Simulation summary

With HSE06 on r2SCAN geometries, we obtain for an O atom (bonded to 4 Zn; 3.88 Å from the defect) at two interstitial H from a split H2 (charge 0; as one H on metal and a hydroxyl; the metals nearest to either H are Zn at 1.6 Å, Zn at 2.4 Å, Zn at 2.5 Å, In at 2.6 Å and In at 2.7 Å) in amorphous In-Zn-O with In:Zn = 1:5 (remark: such values missed their lab check; a learned potential made the glass; includes a lasting rearrangement of the glass) a quadrupole coupling C_Q of ¹⁷O of 2.31 MHz.
Calculations on an O atom (bonded to 2 In, 1 Ga and 1 Zn; to 1 In, 1 Ga and 1 Zn without the defect; 3.07 Å from the defect) at an O vacancy (charge +2; the missing O was bonded to 2 In and 2 Zn; nearest metals Zn at 1.8 Å, Zn at 2.0 Å, In at 2.4 Å, In at 2.4 Å and Ga at 3.1 Å) in amorphous In-Ga-Zn oxide (In:Ga:Zn = 5:1:3) with DFT (r2SCAN) (remark: such values missed their lab check; a learned potential made the glass; includes a lasting rearrangement of the glass) yield a quadrupole coupling C_Q of ¹⁷O of 3.28 MHz and a field-gradient asymmetry η of 0.79.
Calculations on an O atom (neighbours Ga at 1.92 Å (which has 5 O), Ga at 1.95 Å (3 O), In at 2.19 Å (6 O), In at 2.28 Å (6 O); 3.08 Å from the defect) at an O vacancy with one H 3.2 Å away (charge -1; as H on metal; the missing O was bonded to 2 In, 1 Ga and 1 Zn; the metals nearest to the vacant site are Ga at 1.5 Å, In at 1.9 Å, In at 2.1 Å, Ga at 3.7 Å and In at 3.8 Å) in a-InGaZnO (In:Ga:Zn = 4:1:1) with HSE06 on r2SCAN geometries (remark: such values missed their lab check; a learned potential made the glass; it may ionize in a larger cell; metals trap two of the electrons, and in HSE06 such forms are almost never as stable as charge +1; includes a lasting rearrangement of the glass) yield a quadrupole coupling C_Q of ¹⁷O of 2.55 MHz and a field-gradient asymmetry η of 0.70.
With HSE06 on r2SCAN geometries, we obtain for an O atom (bonded to 1 Ga and 3 Zn; 3.63 Å from the defect) at interstitial H (charge -1; as H on metal; nearest metals Zn at 1.6 Å, Zn at 1.7 Å, Zn at 2.9 Å, Zn at 3.1 Å and Zn at 3.2 Å) in a-InGaZnO (In:Ga:Zn = 1:3:6) (remark: such values missed their lab check; a learned potential made the glass; usually not the lowest form at this charge; includes a lasting rearrangement of the glass; the sign means little, as η is near 1) a quadrupole coupling C_Q of ¹⁷O of -3.92 MHz.
Calculations on an O atom (bonded to 1 In, 1 Ga and 2 Zn; to 1 In and 3 Zn without the defect; 3.43 Å from the defect) at an O vacancy (charge 0; the missing O was bonded to 4 Zn; nearest metals Zn at 1.6 Å, Zn at 1.6 Å, Zn at 1.7 Å, Zn at 2.1 Å and Ga at 3.5 Å) in a-InGaZnO (In:Ga:Zn = 5:1:6) with DFT (r2SCAN) (remark: such values missed their lab check; a learned potential made the glass) yield a quadrupole coupling C_Q of ¹⁷O of 2.52 MHz and a field-gradient asymmetry η of 0.69.
With DFT (r2SCAN), we obtain for an O atom (bonded to 1 In, 1 Ga and 1 Zn at 1.82 to 2.12 Å) in amorphous In-Ga-Zn oxide (In:Ga:Zn = 1:1:2) (defect-free, quenched sample 8) (remark: such values missed their lab check; a learned potential made the glass) a quadrupole coupling C_Q of ¹⁷O of 5.37 MHz and a field-gradient asymmetry η of 0.46.
With LAK on r2SCAN geometries, we obtain for an O atom (bonded to 2 In and 1 Zn; 3.86 Å from the defect) at an O vacancy (charge +2; the missing O was bonded to 1 In, 1 Ga and 1 Zn; nearest metals Ga at 2.4 Å, In at 2.5 Å, Zn at 2.6 Å, Ga at 2.8 Å and Zn at 3.3 Å) in low-density a-InGaZnO4 (ρ = 5.24 g/cm³) (remark: such values missed their lab check; a learned potential made the glass) a quadrupole coupling C_Q of ¹⁷O of 5.11 MHz.
Calculations on an O atom (bonded to 4 In; 2.78 Å from the defect) at an O vacancy (charge +2; the missing O was bonded to 2 In and 2 Zn; nearest metals Zn at 2.1 Å, In at 2.4 Å, Zn at 2.5 Å, In at 2.7 Å and In at 3.2 Å) in amorphous In-Zn oxide (In:Zn = 2:1) with HSE06 on r2SCAN geometries (remark: such values missed their lab check; a learned potential made the glass; the sign means little, as η is near 1) yield a quadrupole coupling C_Q of ¹⁷O of -1.83 MHz.
With HSE06 on r2SCAN geometries, we obtain for an O atom (bonded to 2 In and 2 Ga; to 2 In and 1 Ga without the defect; 3.41 Å from the defect) at interstitial H (charge -1; as a hydroxyl; nearest metals In at 2.5 Å, In at 2.5 Å, In at 2.5 Å, Ga at 2.9 Å and Ga at 3.1 Å) in amorphous In-Ga oxide (In:Ga = 1:2) (remark: such values missed their lab check; a learned potential made the glass; metals trap two of the electrons, and in HSE06 such forms are almost never as stable as charge +1; includes a lasting rearrangement of the glass) a quadrupole coupling C_Q of ¹⁷O of 1.78 MHz.
Calculations on an O atom (bonded to 3 Ga; 2.86 Å from the defect) at an O vacancy holding one H (charge +1; as H on metal; the missing O was bonded to 2 Ga and 1 Zn; nearest metals Ga at 1.6 Å, Zn at 2.3 Å, Ga at 2.8 Å, Ga at 2.8 Å and Ga at 3.2 Å) in amorphous Ga-Zn-O with Ga:Zn = 5:1 with DFT (r2SCAN) (remark: such values missed their lab check; a learned potential made the glass) yield a quadrupole coupling C_Q of ¹⁷O of 6.09 MHz and a field-gradient asymmetry η of 0.34.
With DFT (r2SCAN), we obtain for an O atom (bonded to 4 In; 3.04 Å from the defect) at an O vacancy holding two H (charge 0; as two H on metals; the missing O was bonded to 2 In and 1 Zn; nearest metals Zn at 1.9 Å, In at 2.2 Å, In at 2.4 Å, Zn at 3.2 Å and In at 3.4 Å) in amorphous In-Zn-O with In:Zn = 5:1 (remark: such values missed their lab check; a learned potential made the glass; the structure isn't a minimum in HSE06) a quadrupole coupling C_Q of ¹⁷O of 2.13 MHz and a field-gradient asymmetry η of 0.81.
Calculations on an O atom (bonded to 1 Ga and 3 Zn; 3.53 Å from the defect) at interstitial H (charge -1; as a hydroxyl; nearest metals Zn at 2.4 Å, Ga at 2.4 Å, Zn at 2.4 Å, Zn at 2.6 Å and Ga at 3.2 Å) in amorphous Ga-Zn-O with Ga:Zn = 1:1 with LAK on r2SCAN geometries (remark: such values missed their lab check; a learned potential made the glass; metals trap two of the electrons; includes a lasting rearrangement of the glass) yield a quadrupole coupling C_Q of ¹⁷O of 2.48 MHz.